When PbZnSSe (P3m1) (+3% uniaxial strain along [0001], other dimensions held) is calculated with rev-vdW-DF2, the energy relative to the unstrained cell is 0.545 meV/atom and the uniaxial stress, positive in tension is 0.363 GPa.